GaB3N2P2, sheet by GW (G0W0 from r²SCAN) -> calculated smallest direct gap 3.816 eV
Ir2Mn in #12 by AM05 (remark: not the ground state; doubtful: it includes the strain energy of another functional's geometry) -> formation energy -0.15 eV per atom
BrClI4Zr2 in #6, at 1.5 GPa by rev-vdW-DF2 -> volume 32.3 Å³ per atom
PbTe2Zn in #160 by rVV10 -> formation energy -0.23 eV per atom
BaCo4O8Sr in #147, +3% uniaxial strain along [0001], other dimensions held by PBEsol -> mean distance to the nearest neighbour 1.952 Å, shortest distance from Sr to its first shell of neighbours 2.541 Å, longest distance from Sr to its first shell of neighbours 2.541 Å
OPbTeZn in #186 by HSE06 -> calculated band gap 1.88 eV
Cr10ReW in #2, +3% biaxial strain in the (001) plane, other dimensions held by r2SCAN (remark: doubtful) -> energy relative to the unstrained cell 42.32 meV/atom
PbZn2O3 in Immm, at 2.5 GPa by HSE06 -> calculated smallest direct gap 2.889 eV, hole mass (harmonic mean over directions) 0.700 m_e
PtAg2CuIn2 in P3m1 by r2SCAN -> volume 17.4 Å³ per atom
BiNbO4 in I41/a by HSE06+BSE -> binding energy of the lowest direct exciton 0.407 eV, energy of the lowest bright exciton 3.955 eV, refractive index at 589 nm with excitons 2.517
C12H10N2Te2 in P1 by LDA -> volume 10.7 Å³ per atom
C12H10Cl2CdN2O4 in #2 by vdW-DF3-opt2 (remark: doubtful) -> hole mass (harmonic mean over directions) 1.728 m_e